C4N5S3 (P-1); sX-LDA; calculated band gap 0.00 eV
In3BiO7 (Cmcm); LAK (remark: doubtful: it includes the strain energy of another functional's geometry); formation energy -1.58 eV/atom
Li$_{4}$UO$_{5}$ (I4/m), (001) plane strained biaxially by +2.25%; r2SCAN meta-GGA; strain normal to the (001) plane -1.142 %
tetragonal CHN (I4mm); r2SCAN+D3(BJ) (remark: without LO-TO splitting); highest zone-center phonon frequency 3204 cm-1
CaLaPd$_{2}$As$_{2}$ (P-3m1), (0001) plane strained biaxially by -2.25%; HSE06 hybrid DFT; density of states within about 0.2 eV of the Fermi level 0.179 states/eV per atom
Mg2ZnS2Se (I4mm); DFT-LDA; calculated band gap 1.03 eV
YAgAl (P-62m); HSE12s; volume 21.5 Å³/atom
CuSiAsS (R3m); MACE-MPA-0+D3(BJ) (machine-learned potential); volume 18.6 Å³/atom
Ta2Nb4As3Bi3 (Cm), -1.5% biaxial strain in the (100) plane; PET-OMat-S (machine-learned potential); volume 20.3 Å³/atom
Nb2S3Te, sheet, +0.8% uniaxial strain along a shortest lattice vector; r2SCAN meta-GGA; calculated band gap 0.00 eV
ZrTa$_{3}$C$_{2}$ (C2/m), in the unit cell of TiTa$_{3}$C$_{2}$; r2SCAN meta-GGA; density of states within about 0.4 eV of the Fermi level 0.431 states/eV per atom
BiTlSeTe (P-6m2); DFT-LDA; calculated band gap 0.17 eV